Simulation summary

B3LYP-D4/C-PCM with 12 explicit outer waters predicts that the [Zn(NH3)2(H2O)4]2+ cation in aqueous media (octahedral, singlet) has a mean bond length from Zn to ammonia of 2.123 Å, a mean bond length from Zn to water of 2.200 Å, a number of hydrogen bonds donated to the outer waters of 9 and a number of hydrogen bonds accepted from the outer waters of 4.